DFT results

formula; space group; system; method; electronic DOS in a window of about ±0.4 eV centered on the Fermi energy [states/eV per atom]
Ni2PdPtGe4; #6; Ga-for-Pt substitution, 1 in 4; DFT-PBEsol; 0.358
Zr3Ru4Ga; C2/m; -; r2SCAN+rVV10; 0.383